First-principles data

Compound; Method; Work of separation W_sep [J/m^2]; Work of adhesion (lesser of the work of separation and twice the metal surface energy) [J/m^2]; Wetting angle θ [°]; Interface spacing [Å]
Cu(111) on Al-ended Ti3AlC2(0001) (312 MAX structure); r2SCAN+rVV10; 3.31; 3.31; 38; 2.09